DFT results

Calculations on the recoil ejection of Al from the surface of bare α-Al2O3(0001) (kick along the outward normal to the Al atom, which has 3 Al-O bonds to the surface and is outermost, 1.37 nm² cell at 0 K) with RPBE on r²SCAN geometries (remark: not checked against measurements) yield a frozen-geometry removal energy E_rem of neutral Al of 13.05 eV.
Calculations on the reaction Si-N + H2S → Si-SH + H-N of one molecule with one Si-N bond in a-Si3N4 (at one 1.81 Å bond picked as typical, with the attacked Si bonded to 4 N, and the leaving N to 3 Si at angles of 114° and 125° to the bond) with PBE0-D3(BJ) on r²SCAN+rVV10 geometries (remark: not checked against measurements; a learned potential made the glass; other bonds change too) yield a pre-reaction complex (PRC) formation energy from the free gas molecule and the empty glass host of 3.29 eV.
Calculations on Ga (space group Cmcm) ((110) top surface, current in that plane and perpendicular to [001], single crystal with fully diffuse surfaces) with r²SCAN + a Boltzmann size-effect model (remark: not checked against measurements; the lattice has imaginary phonons at 295 K in one or more functionals) yield a resistivity of a 5 nm wide square wire at 295 K of 30.3 uOhm cm, a resistivity of a 10 nm wide square wire at 295 K of 19.9 uOhm cm and a resistivity of a 20 nm wide square wire at 295 K of 14.8 uOhm cm.
Calculations on a surface O atom (bonded to 3 Ru, and to Ru of the adsorbate; 0.2 Å above the adsorbate-free surface's top heavy atom) beside the adsorbed product of the step RuCp2 → Ru(C5H5)* + C5H5* on Ru(0001)-p(2×2)-O (θ = 1/4, hcp sites) (coverage 0.99 per nm²) with r²SCAN+rVV10 (remark: the product may have lower forms) yield a shortest O–Ru bond length of 2.04 angstrom, an O-Ru bond length (max) of 2.07 angstrom and a bond length between surface O and adsorbate Ru of 1.98 angstrom.